{"formula": "AgUF6", "sg": "P4_2/mcm", "xc": "r²SCAN+U", "mean atomic volume [Å³ per atom]": 15}
{"formula": "Au3ScCl6", "sg": "R-3c", "xc": "r²SCAN+rVV10", "mean atomic volume [Å³ per atom]": 24}
{"formula": "BiAs9Te6", "sg": "R3m", "xc": "r²SCAN+rVV10", "mean atomic volume [Å³ per atom]": 26}
{"formula": "Mn3CrO6", "sg": "P1", "xc": "r²SCAN+U", "mean atomic volume [Å³ per atom]": 10}